Computed values

Within hybrid DFT (HSE06), V2MoSe6 (#187) (under uniaxial strain of +2% in the [11-20] direction, other dimensions fixed) is found to have a largest atomic spin magnetic moment of 1.296 Bohr magnetons.

Sr4CrFeO6 (C2/m) was studied in DFT-PBEsol, where its largest atomic spin magnetic moment equals 2.339 Bohr magnetons.

Within PBEsol+U, SrBiFeNbO6 (#146) ((0001) in-plane biaxial strain of -1.5%) is found to have a largest atomic spin magnetic moment of 3.784 Bohr magnetons.

Within DFT (r2SCAN), Y2CoWO6 (#148) (AFM, alternating (10-11) planes) is found to have a largest atomic spin magnetic moment of 2.046 Bohr magnetons.

Within DFT (r2SCAN), Na2ScCrSe4 (P2/m) (spins up-up-down) is found to have a largest atomic spin magnetic moment of 3.136 Bohr magnetons and a ΔE relative to the FM-initialised state of 11.88 meV per Cr atom.

Within DFT (r2SCAN), Mg2Mn2S3Te (Cm) (spins up-up-down) is found to have a largest atomic spin magnetic moment of 4.410 Bohr magnetons and an E − E(FM start) of -91.56 meV per Mn atom.

Within r2SCAN+rVV10, InCoI3 (#12) (constrained to the InMnI3 lattice) is found to have a largest atomic spin magnetic moment of 2.463 Bohr magnetons.

Pr2O2S (#164) (+1.5% biaxial strain parallel to (11-20), zero out-of-plane strain) was studied in PBEsol+U+SOC, where its largest atomic spin magnetic moment equals 1.851 Bohr magnetons and its maximum absolute local orbital moment equals 1.977 Bohr magnetons.

KTmS2 (R-3m) was studied in DFT (r2SCAN), where its largest atomic spin magnetic moment equals 1.841 Bohr magnetons.

NdS2 (#14) was studied in DFT-PBEsol, where its largest atomic spin magnetic moment equals 2.887 Bohr magnetons.

MnOF (#92) was studied in DFT-PBEsol (remark: not the ground state), where its largest atomic spin magnetic moment equals 3.393 Bohr magnetons.

Within AK13, ZrMnO4 (#14) (at a pressure of 6 GPa) is found to have a largest atomic spin magnetic moment of 2.884 Bohr magnetons.